Crystal; Symmetry; Case; Method; Remark; Formation energy [eV]
orthorhombic SnHf2SiO8; #71; neutral Sn-on-Hf antisite (Sn(Hf)), supercell size: 36 atoms, reference: pure elements; MACE-MPA-0 (machine-learned potential); -; 5.6
Cu3Au-type Cu3Pt; -; neutral vacant Pt site (Va(Pt)), Cu-rich environment, 32 atoms per supercell; SevenNet-0 (machine-learned potential); -; 0.9
monoclinic In2Al2P3As; #8; neutral vacant P site (Va(P)) (next to 1 Al and 3 In), +0.5% biaxial epitaxial strain on (001) (ordered-phase indexing), 48-atom simulation cell, elemental phases as reference; PBE; doubtful: it includes the strain energy of another functional's geometry; 2.5
tetragonal KLaHf2O6; #121; neutral vacant O site (Va(O)) (4-fold site), supercell size: 40 atoms, reference: pure elements; SevenNet-0 (machine-learned potential); -; 6.6
monoclinic W2SeTe3; #6; neutral H interstitial defect (H(i)), supercell size: 24 atoms, reference: pure elements; r²SCAN+D3(BJ); -; 0.7
orthorhombic Ga2AlPAs2; #44; neutral Al-on-Ga antisite (Al(Ga)), supercell size: 30 atoms, reference: pure elements; PBEsol; -; -0.3
BaSb2O6; P-31m; neutral Sb vacancy, 27-atom cell, from the pure elements; PBEsol; -; 13.5
orthorhombic NbMo3S8; #25; neutral vacant S site (Va(S)) (site 4 of 4), supercell size: 24 atoms, reference: pure elements; r2SCAN; doubtful: it includes the strain energy of another functional's geometry; 3.2
triclinic InGa5As2Sb4; #1; neutral vacant Sb site (Va(Sb)) (site 3 of 4), supercell size: 24 atoms, reference: pure elements; PET-MAD-S 1.6 (machine-learned potential); -; 2.5
trigonal InAlNSb; #156; neutral Sb-on-Al antisite (Sb(Al)), supercell size: 36 atoms, reference: pure elements; PET-OMat-S (machine-learned potential); -; 1.9
orthorhombic Ga3AlAs4; #23; neutral Al-on-As antisite (Al(As)), biaxially strained by +0.5% in the (100) plane, supercell of 32 atoms, pure-element chemical potentials; optB88-vdW; doubtful: it includes the strain energy of another functional's geometry; 2.3
tetragonal Cu3AgBr4; #111; neutral Cu-on-Ag antisite (Cu(Ag)), -2% biaxial epitaxial strain on (001) (ordered-phase indexing), 32-atom simulation cell, elemental phases as reference; PBE; -; 0.2
PtNi3Ge2Si2; Pm; neutral Si-on-Ni antisite (site 1 of 3), 32-atom cell, from the pure elements; PBE; -; 2.5
InAlAsSb; R3m; neutral In-on-As antisite, 28-atom cell, from the pure elements; PW91; doubtful: it includes the strain energy of another functional's geometry; 1.0
MgO; Fm-3m; neutral Li interstitial, 54-atom cell, O-rich; r²SCAN+rVV10; -; 5.9
cubic HfTa3C4; #221; neutral Hf-on-Ta antisite (Hf(Ta)), supercell size: 32 atoms, reference: pure elements; PET-OMat-S (machine-learned potential); -; -0.9
hexagonal MoPt; #187; neutral Mo-on-Pt antisite (Mo(Pt)), -1% biaxial (0001) strain, 36-atom supercell, Pt-rich conditions; PBE; doubtful: it includes the strain energy of another functional's geometry; 0.6
monoclinic NbVGa6; #12; neutral vacant Ga site (Va(Ga)) (next to 8 Ga, 2 Nb and 2 V), supercell size: 24 atoms, reference: pure elements; PBEsol; -; 1.3
δ-TiH2; -; neutral vacant Ti site (Va(Ti)), H-rich environment, 48 atoms per supercell; PET-OMat-S (machine-learned potential); -; 0.6
orthorhombic SiGe; #51; neutral Si-on-Ge antisite (Si(Ge)), Si-rich environment, 32 atoms per supercell; AM05; doubtful: it includes the strain energy of another functional's geometry; 0.0
InGa3Se3S; P3m1; neutral In-on-Se antisite (site 3 of 3), 32-atom cell, from the pure elements; PBE+D3(BJ); -; 2.7
marcasite-type RuAs2; -; neutral O interstitial defect (O(i)), Ru-rich environment, 24 atoms per supercell; PBE; doubtful: it includes the strain energy of another functional's geometry; 1.1
rhombohedral MoSiC2; #160; neutral vacant C site (Va(C)) (4-fold site), supercell size: 28 atoms, reference: pure elements; PBE; -; 0.0
monoclinic As2Se3; #12; neutral vacant Se site (Va(Se)) (site 1 of 3), Se-rich environment, 30 atoms per supercell; PBE+D3; doubtful: it includes the strain energy of another functional's geometry; 1.5
trigonal Nb2W2SSe7; #156; neutral vacant Nb site (Va(Nb)) (site 1 of 2), supercell size: 48 atoms, reference: pure elements; r2SCAN; doubtful: it includes the strain energy of another functional's geometry; 4.2
trigonal Mg4S2SeTe; #156; neutral Se-on-Te antisite (Se(Te)), supercell size: 32 atoms, reference: pure elements; PBE; -; -1.0
GaAl3O6; Cm; neutral Al vacancy (site 2 of 3), 30-atom cell, from the pure elements; SevenNet-l3i5 (machine-learned potential); -; 11.9
cubic AgSe; #216; neutral vacant Se site (Va(Se)), Ag-rich environment, 32 atoms per supercell; PBEsol; doubtful; 0.6
Ga2AlSb3; Pm; neutral Sb vacancy (site 4 of 6), 24-atom cell, from the pure elements; r2SCAN; -; 3.2
triclinic SnSiGe2; #1; neutral Sn-on-Ge antisite (Sn(Ge)) (site 2 of 4), supercell size: 32 atoms, reference: pure elements; PBEsol; doubtful: it includes the strain energy of another functional's geometry; 0.2
2H-LiNbS2; -; neutral vacant Nb site (Va(Nb)), supercell size: 32 atoms, reference: pure elements; PBE; doubtful: it includes the strain energy of another functional's geometry; 4.9
trigonal Ge2Si; #156; neutral native Si interstitial (Si(i)), Si-rich environment, 36 atoms per supercell; RPBE; doubtful: it includes the strain energy of another functional's geometry; 3.8